DFT results

DFT-r2SCAN gives CaLuS2 [P4/mmm] an E_f of -2.3 eV atom⁻¹.
DFT-PBEsol gives In4Al3P6Sb [Cm] (remark: without LO-TO splitting) a maximum zone-center phonon frequency (no LO-TO splitting) of 426 cm-1.
DFT-r2SCAN gives CsRbAu2O4 [Amm2] an electron effective mass of 1.76 mₑ.
DFT-HSE06 gives NbRhPb [F-43m] an electron effective mass of 0.25 mₑ.
rVV10 gives YTiO [P4/nmm] a C33 of 229.4 GPa, a C44 of 82.17 GPa, a Poisson's ratio (Voigt–Reuss–Hill average) of 0.275, a vL (polycrystal) of 6.392 km/s, a polycrystalline transverse sound velocity of 3.560 km/s and a Debye temperature from elastic constants of 471.2 K.
DFT-PBEsol gives Sc3Zr2TiCo6 [Cmmm] an alloy formation enthalpy from the P4/mmm parent compounds ScTiCo2 and ScZrCo2 of 9.268 meV per atom, a Poisson's ratio (Voigt–Reuss–Hill average) of 0.310, a vL (polycrystal) of 5.647 km/s, a polycrystalline transverse sound velocity of 2.964 km/s and a Debye temperature from elastic constants of 402.8 K.
DFT-r2SCAN gives La2AlInO6 [R-3] (remark: doubtful: the cell and its end members may not have kept one structure) an alloy formation enthalpy from the R-3c parent compounds LaAlO3 and LaInO3 of 24.57 meV per atom.
DFT-PBEsol predicts that Rb2Pt [Fm-3m] has a volume per atom of 38 A^3/atom.